Simulation summary

## ordered Cs$_{0.5}$K$_{0.5}$Te (No. 225)
PBE results
ρ$_{calc}$: 4.11 g/cm^3
signed distance to the hull of all other phases (positive above): 326 meV atom⁻¹
atomisation energy per atom: 2.15 eV/atom
density of states at the Fermi level: 1.00 per eV per atom

## CsPaF$_{6}$ (No. 67)
r2SCAN+rVV10 results
total magnetic moment per atom: 0.0 Bohr magnetons per atom

## Tl$_{3}$SnF$_{5}$ (No. 63)
r2SCAN results
ρ$_{calc}$: 6.99 g/cm^3
signed distance to the hull of all other phases (positive above): 12 meV atom⁻¹
atomisation energy per atom: 3.61 eV/atom

## TiTcO$_{4}$ (No. 65)
r2SCAN+U results
total magnetic moment per atom: 0.0 Bohr magnetons per atom

## BaGdCuSe$_{3}$ (No. 63)
r2SCAN+rVV10 results
compression modulus: 52 GPa

## YCo$_{3}$B (No. 221)
r2SCAN results
ΔE$_{f}$: -0.2 eV/atom

## LiBrO$_{4}$ (No. 82)
r2SCAN results
shear modulus G: 4 GPa
Young's modulus of elasticity: 10 GPa

## CeCrFeB$_{6}$ (No. 44), nonmagnetic calculation
r2SCAN results
shear modulus G: 205 GPa
Young's modulus of elasticity: 484 GPa